Calculated properties

crystal  symmetry  experiment  theory  calculated band gap E_g [eV]
tetragonal YbGa6  No. 125  -  DFT-r2SCAN  0.00
ScIn2GaBr6  Fm-3m  -  DFT-r2SCAN  2.19
alpha-Bi2O2(SeO3)  -  -  DFT-HSE06  4.22
rhombohedral Ba2CuO2Br  No. 166  -  DFT-HSE06  3.86
trigonal YHI2  No. 156  -  DFT-HSE06  2.41
rhombohedral potassium iodate  -  KIO3 (P1): optical gap = 4.02 eV (single crystal, 298 K, optical absorption edge)  G0W0 with spin-orbit coupling  4.44
K3TlF4  R3m  -  DD-r²SCANH with spin-orbit coupling  6.39
tetragonal K2Zr2CBi2  No. 139  -  DFT-r2SCAN  0.00